First-principles data

## the gas-phase reaction RuO4 + Si(OH)2(OSiH3)2 → RuO3(OSi(OH)(OSiH3)2)(OH), second reactant: a molecular model of a geminal silanol; surface modeled: silica
transition-state theory with Eckart tunneling on PW6B95-D3(BJ)//ωB97X-D3(BJ) results
remark: not checked against measurements
log10 rate constant (cm3 molecule-1 s-1, 100 °C, high-P limit): -31.1
log10 rate constant (cm3 molecule-1 s-1, 200 °C, high-P limit): -27.8
log10 rate constant (cm3 molecule-1 s-1, 300 °C, high-P limit): -25.5
log10 rate constant (cm3 molecule-1 s-1, 400 °C, high-P limit): -24.0

## the gas-phase protolysis Rh(CH2CHCH2)3 + CH3CH(CH3)OH → Rh(CH3CH(CH3)O)(CH2CHCH2)2 + CH3CHCH2
transition-state theory with Eckart tunneling on r2SCAN-D4//ωB97X-D3(BJ) results
remark: the same calculation in ωB97M-V missed its lab check on rates
log10 rate constant (cm3 molecule-1 s-1, 100 °C, high-P limit): -21.3
log10 rate constant (cm3 molecule-1 s-1, 200 °C, high-P limit): -20.3
log10 rate constant (cm3 molecule-1 s-1, 300 °C, high-P limit): -19.6
log10 rate constant (cm3 molecule-1 s-1, 400 °C, high-P limit): -19.0